Ir(CH2CHCH2)* → Ir* + CH2CHCH2* step on an IrSi(011) surface (b < a < c) terminated by Si and precovered with 15.3 Si atoms per nm², lateral cell area: 1.57 nm² / rev-vdW-DF2 (remark: this method missed its lab check on clean surfaces' barriers; the surface itself rearranges; an adsorbed state may be short-lived; the layer is metastable; no saddle was found on the path) / energy of the highest point on the proposed path relative to the adsorbed reactant 0.60 eV / proposed-path E_max relative to infinitely separated product adsorbates 0.23 eV
reaction Cu(hfac)(vtms)* → Cu(hfac)* + vtms* on Al-terminated θ-CuAl2(001) precovered with 5.5 C2H5 per nm², 1.83 nm² cell, hfac: hexafluoroacetylacetonate, vtms: vinyltrimethylsilane, SiC5H12 / rev-vdW-DF2 (remark: this method missed its lab check on clean surfaces' barriers; the surface itself rearranges; it may split as it lands; no saddle was found on the path) / energy of the highest point on the proposed path relative to the adsorbed reactant 1.22 eV
the reaction SiH2OC(CF3)(CHC(CF3)(O))* → SiHOC(CF3)(CHC(CF3)(O))* + H* on Ir(100) / r²SCAN+rVV10//rev-vdW-DF2 (remark: the same calculation in rev-vdW-DF2 missed its lab check; no saddle was found on the path) / energy of the highest point on the proposed path relative to the adsorbed reactant 0.14 eV
the reaction SiI3* → SiI2* + I* on Co/Si-terminated CoSi2(110) / r²SCAN+rVV10//rev-vdW-DF2 (remark: the same calculation in rev-vdW-DF2 missed its lab check; no saddle, as the path falls straight to the products; the top lies below the separated reactants or products) / energy of the highest point on the proposed path relative to the adsorbed reactant -0.02 eV
reaction Pt(CH3)2(CO)2* → Pt(CH3)2(CO)* + CO* on Si-terminated PtSi(011) (axes b < a < c) precovered with 5.7 I per nm², lateral cell area: 1.58 nm² / r²SCAN+rVV10//rev-vdW-DF2 (remark: the same calculation in rev-vdW-DF2 missed its lab check on clean surfaces' barriers; the surface itself rearranges; the barrier may be too high, as the path starts above the reactants' lowest state; no saddle was found on the path) / energy of the highest point on the proposed path relative to the adsorbed reactant 0.99 eV
reaction Ti(HCl)CpNCl* → TiCpNCl* + HCl* on N/Ti-terminated TiN(100) / rev-vdW-DF2 (remark: this method missed its lab check; no saddle was found on the path; a reactant or product has no intact minimum) / energy of the highest point on the proposed path relative to the adsorbed reactant 0.21 eV
MoO2Cl2* dissociation to MoO2Cl* + Cl* over Cl-precovered (4.8 nm⁻²), Si-terminated tetragonal MoSi2(112), lateral cell area: 1.24 nm² / optB88-vdW//rev-vdW-DF2 (remark: the same calculation in rev-vdW-DF2 missed its lab check on clean surfaces' barriers; the surface itself rearranges; the layer rearranges into a higher form than its reference, and a lower one may exist; no saddle, as the path falls straight to the products; the top lies below the separated reactants or products) / energy of the highest point on the proposed path relative to the adsorbed reactant -0.13 eV / apparent barrier along the proposed path, referenced to the gas-phase reactant -2.33 eV
ligand dissociation over Al-terminated NiAl(100) (*Ni(CH3N(CH2)CH2CH2N(CH3)CH3) → *Ni + *CH3N(CH2)CH2CH2N(CH3)CH3) / optB88-vdW//rev-vdW-DF2 (remark: the same calculation in rev-vdW-DF2 missed its lab check; the barrier may be far too high, as the top wasn't joined to the reactant; no saddle, as the path falls straight to the products) / energy of the highest point on the proposed path relative to the adsorbed reactant 0.68 eV
reaction Ti(N(CH3)2)4* → Ti(N(CH3)2)3* + N(CH3)2* on Si/Ti-terminated C54-TiSi2(131) (axes a < b < c) / r²SCAN+rVV10//rev-vdW-DF2 (remark: the same calculation in rev-vdW-DF2 missed its lab check; no saddle, as the path falls straight to the products) / energy of the highest point on the proposed path relative to the adsorbed reactant 0.20 eV / apparent barrier along the proposed path, referenced to the gas-phase reactant -2.90 eV
the reaction cyclo[C(CH3)(NCH3)N(CH3)SiH]* → cyclo[C(CH3)(NCH3)N(CH3)Si]* + H* on Co(0001) / RPBE//rev-vdW-DF2 (remark: no saddle was found on the path; the top lies below the separated reactants or products) / energy of the highest point on the proposed path relative to the adsorbed reactant -0.01 eV
cleavage of SiH4* into SiH3* + H* on a NbSi2(10-12) slab terminated by Si and pre-covered by 7.8 CH3O per nm², lateral cell area: 1.53 nm² / r²SCAN+rVV10//rev-vdW-DF2 (remark: the same calculation in rev-vdW-DF2 missed its lab check on clean surfaces' barriers; the surface itself rearranges; an adsorbed state may be short-lived; it may split as it lands; the layer rearranges into a higher form than its reference, and a lower one may exist; no saddle was found on the path) / energy of the highest point on the proposed path relative to the adsorbed reactant 0.53 eV
reaction Co(Me-amd)2* → Co(Me-amd)* + Me-amd* on Co/Si-terminated CoSi(100) precovered with 6.4 Cl per nm², 1.56 nm² cell, Me-amd: N,N'-dimethylacetamidinate / optB88-vdW//rev-vdW-DF2 (remark: the same calculation in rev-vdW-DF2 missed its lab check on clean surfaces' barriers; the barrier may be far too high, as the path may not begin at the reactant's lowest pose; no saddle, and the path may rise further; DFT didn't follow the whole path) / energy of the highest point on the proposed path relative to the adsorbed reactant 0.58 eV / apparent barrier along the proposed path, referenced to the gas-phase reactant -2.31 eV